Formula & Symmetry & System & Method & Remark & Result \\
\hline
AlCl3 adsorbed on Si(111), with one Cl on each top Si atom & - & coverage 0.87 per nm², intact & r²SCAN+rVV10 & - & shortest nonbonded distance from adsorbate Al to surface Cl 3.68 Å; largest change in Al-Cl bond length on adsorption 0.004 Å \\
gaseous GeBr2I2 & - & name: dibromodiiodogermane & r²SCAN-D4//ωB97X-D3(BJ) & not checked against measurements & adiabatic ionization energy 9.22 eV; adiabatic electron affinity 2.70 eV \\
zinc-blende BP & F-43m & Sn on P's site, charge -1, no free-carrier scattering, 1e20 defects/cm³ & PBEsol (partly with r²SCAN force constants) + T-matrix and Boltzmann transport & the same calculation in r2SCAN missed its lab check on dopants that give free carriers & mean phonon-defect scattering rate from the force-constant change alone (1.5 THz) 0.0087 ns⁻¹; mean phonon-defect scattering rate from the force-constant change alone (2 THz) 0.027 ns⁻¹; mean phonon-defect scattering rate from the force-constant change alone (3 THz) 0.14 ns⁻¹; mean phonon-defect scattering rate from the force-constant change alone (4 THz) 0.56 ns⁻¹; mean phonon-defect scattering rate from the force-constant change alone (6 THz) 13 ns⁻¹; mean phonon-defect scattering rate from the force-constant change alone (8 THz) 51 ns⁻¹ \\
aqueous acid–base equilibrium C$_2$H$_5$N$_4$⁺ ⇌ H⁺ + C$_2$H$_4$N$_4$ & - & ligand, in any protonation state: 3-amino-1,2,4-triazole & ωB97M-V/SMD//B3LYP-D4 with 12 explicit outer waters plus a DLPNO-CCSD(T) correction found without them & the method's mean absolute error on like measurements is 1.0 log units & pKa at 25 °C 4.2 \\
first TS of Si-N bond scission by the OH⁻ ion in aqueous solution (Si(NH$_2$)$_2$(OH)-NHSiH$_3$ cluster model of silicon nitride) & - & no further explicit waters, etchant at 1 mol/L, associative path; at this point: Si-O forms and H transfer & ωB97M-V/SMD//B3LYP-D4 & - & Si-N Wiberg bond order (bond to the leaving group) 0.69; intrinsic atomic orbital charge on the central Si 1.75 e; intrinsic atomic orbital charge on the leaving N -1.20 e; Si-O Wiberg bond order (forming bond) 0.20 \\
SiClN(C(CH$_3$)(NCH(CH$_3$)$_2$))(CH(CH$_3$)$_2$)* → SiN(C(CH$_3$)(NCH(CH$_3$)$_2$))(CH(CH$_3$)$_2$)* + Cl* on the Ni/Si-terminated NiSi(111) surface & - & - & harmonic transition-state theory on RPBE//rev-vdW-DF2 & the surface itself rearranges & log10 of the forward rate constant in s⁻¹ (200 °C) 8.9; log10 of the forward rate constant in s⁻¹ (300 °C) 9.6; log10 of the forward rate constant in s⁻¹ (400 °C) 10.1 \\
a-InGaZnO (In:Ga:Zn = 5:1:6) & - & O atom (bonded to 4 In; 2.86 Å from the defect) at interstitial H (charge +1; as a hydroxyl; nearest metals In at 2.6 Å, In at 2.6 Å, In at 2.7 Å, In at 2.8 Å and Zn at 3.5 Å) & r²SCAN & such values missed their lab check; a learned potential made the glass; includes a lasting rearrangement of the glass & quadrupole coupling C_Q of ¹⁷O 4.13 MHz; field-gradient asymmetry η 0.63 \\
a-InGaZnO (In:Ga:Zn = 3:2:1) & - & In atom (with a share of the trapped electrons; neighbours O at 2.20, 2.22, 2.23, 2.41 and 2.61 Å; nearest metal Ga at 2.82 Å; 6.3 Å from the defect) at an O vacancy holding one H (charge -1; as H on metal; the missing O was bonded to 3 In and 1 Ga; nearest metals Ga at 2.0 Å, In at 2.3 Å, In at 2.3 Å, In at 2.8 Å and Zn at 3.5 Å) & r²SCAN & such values missed their lab check, which had only other elements; a learned potential made the glass; it may ionize in a larger cell; metals trap two of the electrons, and in HSE06 such forms are almost never as stable as charge +1; includes a lasting rearrangement of the glass & quadrupole coupling C_Q of ¹¹⁵In 226 MHz; field-gradient asymmetry η 0.75 \\
reaction Ru(chd)* → Ru(cyclo[CH2CHCHCHCHCH])* + H* on Al-terminated RuAl(100) & - & chd: 1,3-cyclohexadiene & harmonic transition-state theory on rev-vdW-DF2 & this method missed its lab check on barriers; the barrier may be too low, as DFT didn't follow the whole path & log10 of the forward rate constant in s⁻¹ (200 °C) 8.1; log10 of the forward rate constant in s⁻¹ (300 °C) 9.0; log10 of the forward rate constant in s⁻¹ (400 °C) 9.6; log10 of the backward rate constant in s⁻¹ (300 °C, per site at unit coverages) 9.8 \\
IGZO & P2/m, monoclinic & N$_{\mathrm{O}}$-V$_{\mathrm{O}}$ complex, with its cations ordered, on the O site with 2 Ga + 2 Zn neighbours at a mean 1.99 Å and the O site with 2 Ga + 2 Zn neighbours at a mean 2.03 Å, net spin 1 μB at charge 0 and 0 μB at charge -1 & HISS & one charge is never the lowest (negative U) & mass-weighted displacement ΔQ between the charge states (0/-1) 4.62 amu^½ Å; largest displacement of an atom between the charge states (0/-1) 0.35 Å \\
reaction 2 MoOF4(g) + B2H6(g) → Mo(s) + MoO2F2(g) + 2 BF3(g) + 3 H2(g) & - & - & ωB97M-V with measured sublimation enthalpies & this method missed its lab check & reaction enthalpy at 298 K -6.50 eV \\
LaAuSb$_2$ & P4/nmm, tetragonal & r2SCAN structure & r²SCAN+SOC + Boltzmann transport with a constant mean free path & not checked against measurements; without dispersion, so weakly bound layers or chains may lie too far apart & transverse orbital magnetoresistance Δρ/ρ (averaged over three axes, with field times mean free path at 100 T nm) 2.0 %; transverse orbital magnetoresistance Δρ/ρ (averaged over three axes, with field times mean free path at 1000 T nm) 61 %; longitudinal orbital magnetoresistance Δρ/ρ (averaged over three axes, with field times mean free path at 100 T nm) 0.99 %; longitudinal orbital magnetoresistance Δρ/ρ (averaged over three axes, with field times mean free path at 1000 T nm) 13 % \\
GaN(0001), with three Cl for every four top Ga atoms & - & surface Ga atom (bonded to 3 N and Cl; 2.1 Å below the surface's top heavy atom; one of 12 alike) & HSE06 ΔSCF on r²SCAN+rVV10 geometries & its lab check passed, but had no case like this; the slab has an unscreened polarization field; the slab's own field lowers the top's lines by roughly 0.2 eV against the substrate's & core-level Ga 2p3/2 binding-energy shift (relative to the substrate's own line) 0.43 eV \\
N$_2$H$_4$ on clean Cu$_2$O(111) & - & coverage 0.81 per nm², intact & rev-vdW-DF2//r²SCAN+rVV10 & - & adsorption energy (negative if bound) -1.64 eV \\
gas-phase dissociative ionization e⁻ + FeCpCl(CO)2 → FeCl(CO)2 + Cp⁺ + 2 e⁻ & - & - & r²SCAN-D4//ωB97X-D3(BJ) & not checked against measurements; a ground state's spin is unsure & thermochemical threshold energy at 0 K 11.26 eV \\
gas-phase dissociation Ir(EtCp) → Ir + EtCp & - & - & ωB97M-V//ωB97X-D3(BJ) & not checked against measurements; includes a large, rough spin-orbit shift & bond dissociation energy at 0 K 2.90 eV \\
gas-phase ion-pair formation e⁻ + IrCp(C2H4)2 → Ir(C2H4)2⁺ + Cp⁻ + e⁻ & - & - & B2GP-PLYP-D3(BJ)//ωB97X-D3(BJ) & not checked against measurements; a ground state's spin is unsure & thermochemical threshold energy at 0 K 9.61 eV \\
hydroxylated hexagonal-phase La$_2$O$_3$ (0001) (OH coverage = 10.0 nm⁻²) & - & reaction O-H* + MoO2Cl2 → O-MoO2Cl* + HCl (first ligand exchange), 1.20 nm² cell & RPBE//r²SCAN+rVV10 & r2SCAN+rVV10 missed its lab check on barriers; a higher saddle may lie on the way; a lower path may exist; the saddle covers only a later part of the step; the saddle may be that of another motion & activation barrier (from the start of the path) 0.97 eV; transition-state energy (relative to the separated reactants) -0.74 eV; reverse barrier (from an intermediate) -0.20 eV; overall barrier (largest rise from any state to a later one, desorption included) 1.17 eV \\
SiGe (F-43m) with Bi on 6.25% of the Si sites (1.5×10²¹ cm⁻³) & - & ordered alloy, periodic array of neutral dopants, at the undoped r2SCAN lattice, no spin-orbit coupling & r²SCAN & the same calculation in HSE06 missed its lab check & calculated change in the band gap (undoped host with as many electrons in jellium) -0.017 eV \\
the reaction CH3CH(CH3)NCCH2* → CH3C(CH3)NCCH2* + H* on Si-terminated CoSi2(111) & - & - & rev-vdW-DF2 & not checked against measurements & reaction energy (each species adsorbed separately) 0.58 eV \\
surface dissociation step Al(CH$_3$)Cl* + * → Al(CH$_3$)* + Cl* on Al/Ir-terminated IrAl(110) & - & - & harmonic transition-state theory on RPBE//rev-vdW-DF2 & - & log10 of the forward rate constant in s⁻¹ (200 °C) 9.8; log10 of the forward rate constant in s⁻¹ (300 °C) 10.3; log10 of the forward rate constant in s⁻¹ (400 °C) 10.6; log10 of the backward rate constant in s⁻¹ (300 °C, per site at unit coverages) 11.0 \\
amorphous HfO2 with 6.7 OH per nm² & - & reaction O-H* + HfCp(NMe2)3 → O-Hf(C5H5)(NMe2)2* + HNMe2 (HfCp(NMe2)3 = (cyclopentadienyl)tris(dimethylamido)hafnium) at a full inhibitor layer of butyltrihydroxysilane (bound by Si(nBu)(OH)3 + OH* → SiC4H11O3* + H2O; 4.2 per nm²), 1.19 nm² cell, gas at 10 Pa & transition-state theory on optB88-vdW//r²SCAN+rVV10 & not checked against measurements; from a constrained structure, not a true saddle; one patch of a glass that a learned potential made; the reference layer relaxed to a lower form; with estimated vibrations & log10 of the rate constant of the reaction from the adsorbed state in s⁻¹ (250 °C) -61.9 \\
the gas-phase reaction InEt2(hmds) → InEt(hmds) + Et & - & hmds: bis(trimethylsilyl)amido & PBE0-D3(BJ) & - & In-C distance to the leaving ligand in the reactant 2.164 Å; total Wiberg-Mayer bond order to the leaving ligand 0.83; relaxed force constant of the bond that breaks 182 N/m; Bader charge on the leaving ligand in the reactant -0.35 e; electronic dissociation energy to unrelaxed fragments 279 kJ/mol \\
CF$_2$O/Ir(111) & - & - & rev-vdW-DF2 & this method missed its lab check & adsorption energy (negative if bound) -0.48 eV; formation energy (against H2O(g), CH4(g), HF(g) and H2(g)) 2.28 eV \\